First-principles data

The band of the O-H stretch of hydrogen-bonded OH bonded to Si (one mode per cell) at the reacting site after the step O-Ru(C5H5)* + H2O → O-Ru(OH)* + CpH (earlier: RuCp2 binds at O-H and loses Cp as CpH) on low-cristobalite SiO2(101) (single-silanol coverage: 4.9 nm⁻²) (in-plane cell area of 1.6 nm²) was studied in r2SCAN+rVV10 (remark: such values missed their lab check in r2SCAN+rVV10; the product may have lower forms; rough for a hydrogen-bonded group), where its anharmonic wavenumber ν̃_anh (Morse approximation) equals 3019 cm⁻¹.
Within r2SCAN+rVV10, the band of the antisymmetric N-H stretch of hydrogen-bonded NH2 bonded to Ru and Si (one mode per cell) at the reacting site after the step Ru(chd)(CO)3 → Ru(chd)(CO)2* + CO (chd = 1,3-cyclohexadiene) on β-Si3N4(0001) with 6.0 NH2/nm² and 6.0 NH/nm² (in-plane cell area of 1.5 nm²) (remark: such values missed their lab check in r2SCAN+rVV10; the product may have lower forms; rough for a hydrogen-bonded group) is found to have an anharmonic wavenumber ν̃_anh (Morse approximation) of 3321 cm⁻¹.